crystal	symmetry	functional	calculated band gap [eV]
Ag2S3Si	Cmc21, #36	HISS	2.88
CoCrGe	P63/mmc, #194	HSE06 hybrid DFT	0.00
ordered Mg0.4Hg0.4Zn0.2S	I-4m2, #119	HSE06 hybrid DFT	2.11
O3SeSnSr2	Ama2, #40	PBEsol0+SOC	3.85